DFT results

Q: What does PET-OMat-S (machine-learned potential) give for K$_{2}$Ag$_{2}$SeTe (#99) (-1% (001) biaxial strain)?
A: The volume is 28.8 Å³/atom.